First-principles data

At the r²SCAN with HSE06 band edges level, Si on Sr's site in Aurivillius-phase SrBi2Ta2O9 [Cmc21] (in the growth that favours it most, with chemical potentials relative to the elements of -4.79 eV for Si and -5.01 eV for Sr) (remark: not checked against measurements) shows a defect formation energy of the +2 charge state for EF at the valence band edge of -1.94 eV, a defect formation energy of the 0 charge state for EF at the valence band edge of 5.10 eV and a defect formation energy E^f for a mid-gap Fermi level of 1.83 eV.